Computed values

1. the aqueous cleavage of the Al-O bond of Al(OH)2(H2O)-OAl(OH)2(H2O) (a cluster model of Al2O3) by H2PO4⁻, 3 further explicit waters, etchant at 1 mol/L, a path on which the metal first binds the new group: LC-ωPBE-D3(BJ)/SMD//B3LYP-D4 (remark: this method missed its lab check; the change with temperature is unreliable; the metal has fewer neighbors than in many solids, so may react far more easily than its film; the metal may hold too few waters; ωB97M-V's barriers on metals are below measured ones; forms with a further bridge, which can be much lower, were left out) decadic logarithm of the Eyring–Polanyi rate per bond in s⁻¹ at 80 °C with etchant at 1 mol dm⁻³ 8.1, decadic logarithm of the Eyring–Polanyi rate per bond in s⁻¹ at 160 °C with etchant at 1 mol dm⁻³ 9.1
2. aqueous cleavage of the Si-O bond of Si(OSi(OH)3)F2-OSi(OH)3 (a cluster model of SiO2) by water (helped by H3PO4), microsolvated by 3 extra waters, 1 mol/L etchant, associative route: r²SCAN-D4/SMD//B3LYP-D4 (remark: this method missed its lab check; the change with temperature is unreliable) decadic logarithm of the Eyring–Polanyi rate per bond in s⁻¹ at 80 °C with etchant at 1 mol dm⁻³ 5.1, decadic logarithm of the Eyring–Polanyi rate per bond in s⁻¹ at 160 °C with etchant at 1 mol dm⁻³ 4.4